the reaction Ru(dmbd)(CO)3* → Ru(dmbd)(CO)2* + CO* on Ru(0001) precovered with 7.5 CO per nm², 1.59 nm² cell, dmbd: 2,3-dimethylbutadiene / rev-vdW-DF2 / d$_{TS}$(Ru-C), breaking bond: 2.63 Å / abs(ν$_{imag}$) at the TS, rigid slab: 112 cm^-1 / net adsorbate charge at the transition state from Bader analysis: -0.72 e / ZPE correction to E$_{a}$,fwd: -0.01 eV